Computed values

Cd2GaTaBi4 (space group Pmm2)
functional: PET-OMat-S (machine-learned potential)
cell volume per atom: 37 Å^3/atom

W2CSi (space group R-3m), at 3 GPa
functional: DFT (r2SCAN)
near-Fermi-level density of states (DOS, window half-width ≈ 0.2 eV): 0.498 states/eV per atom
average Fermi velocity: 5.327 10⁵ m/s

Bi2 Mg1 O6 Ti1 (space group R-3)
functional: revPBE
direction-averaged hole mass mh (harmonic mean): 1.146 m_e

SnSi4C5 (space group R3m), +2% biaxial strain in the (10-10) plane
functional: PET-OMat-S (machine-learned potential)
strain energy Es: 12.39 meV atom⁻¹
avg. in-plane stress (+ = tension): 8.345 GPa

collapsed tetragonal CaFe2As2
functional: AM05
E_f: -0.5 eV/atom

Zn3SeTe2 (space group P3m1), -2% biaxial strain in the (0001) plane
functional: DFT (PBEsol)
electron effective mass: 0.09 m_e

C1 O8 Si2 Sn1 (space group P3m1)
functional: MACE-MPA-0+D3(BJ) (machine-learned potential)
frequency of the lowest Γ-point optical mode (negative values denote imaginary frequencies): -229.3 cm^-1

Ag5 Cu1 Sn2 (space group Pmm2), +3% uniaxial strain along [100], other dimensions held
functional: DFT (r2SCAN)
near-Fermi-level density of states (DOS, window half-width ≈ 0.2 eV): 0.281 states/eV per atom
strain energy Es: 6.062 meV atom⁻¹
uniaxial tensile stress (negative in compression): 3.364 GPa

ordered AlP0.5Sb0.5 (space group P3m1), -1.5% uniaxial strain along [11-20], other dimensions held
functional: DFT (PBEsol)
strain energy Es: 2.038 meV atom⁻¹
uniaxial tensile stress (negative in compression): -1.799 GPa

ordered CdSe0.5Te0.5 (space group P-4m2)
functional: SevenNet-0 (machine-learned potential)
bulk modulus K: 36 GPa

B1 Ga1 P2 (space group P3m1), +2% uniaxial strain along [0001]
functional: SCAN
computed energy band gap: 0.5 eV

Al6 C10 Hf3 Zr3 (space group P-3m1)
functional: DFT (PBEsol)
near-Fermi-level density of states (DOS, window half-width ≈ 0.4 eV): 0.090 states/eV per atom

Ti2B (space group Fd-3m)
functional: LAK
near-Fermi-level density of states (DOS, window half-width ≈ 0.4 eV): 0.707 states/eV per atom

O1 Zn1 (space group P4/mmm), -1% biaxial strain in the (001) plane
functional: DFT (LDA)
computed energy band gap: 0.0 eV
expt.: unstrained O1 Zn1 (P63mc): band gap 3.2 eV (bulk)

Ba2 Nb1 O6 Ru1 (space group Fm-3m)
functional: SCAN
net magnetic moment μ: 0.1 μB/atom

Pt1 Te2, two-dimensional (2D) nanosheet
functional: DFT (PBE)
remark: without LO-TO splitting
highest phonon wavenumber at q = 0 (without LO–TO splitting): 175 cm^-1